We ran derived from G₀W₀@r2SCAN on KMgAs [P4/nmm] (start: r²SCAN) and found that its computed G0W0 bandgap mismatch relative to a target of 2.3 eV is 0.21 eV.